{"compound": "amorphous InGaZnO4 generated with a cooling rate of 3 K/ps", "system": "O atom (bonded to 1 In, 2 Ga and 1 Zn; 2.88 Å from the defect) at an O vacancy holding two H (charge +2; as one H on metal and a hydroxyl; the missing O was bonded to 3 In and 1 Zn; nearest metals In at 2.1 Å, In at 2.1 Å, In at 2.6 Å, Zn at 2.7 Å and Ga at 3.2 Å)", "method": "LAK on r²SCAN geometries", "remark": "such values missed their lab check; a learned potential made the glass", "nuclear quadrupole coupling constant C_Q of ¹⁷O [MHz]": -1.95}